First-principles data

1. RuBaP [P4/nmm], using the SrRuP cell parameters: DFT-HSE06 calculated Eg 0.00 eV
2. CoFeTaSi [F-43m]: DFT (LDA) calculated Eg 0.00 eV
3. MgCdHgZnS4 [Pm]: DSH+SOC calculated Eg 2.87 eV
4. YAgFr2Br2Cl4 [I4/mmm]: DFT-HSE06 calculated Eg 4.89 eV
5. In2Al3GaAs4P2 [Cm], at 4 GPa: DFT-HSE06 calculated Eg 1.47 eV
6. CuMgZnAlTe4 [I-4]: DD-RSH-CAM calculated Eg 2.68 eV
7. VRu3B [Pm-3m]: HSE03+SOC calculated Eg 0.00 eV
8. BiY2La2Sb [Imma]: DFT-HSE06 calculated Eg 0.00 eV